Calculated properties

DFT (PBEsol) gives tetragonal BeHgPb2S4 (space group P-42m) (remark: doubtful: the cell and its end members may not have kept one structure) an alloy formation enthalpy from the P-43m parent compounds BeHg3S4 and BePb3S4 of 10.31 meV per atom.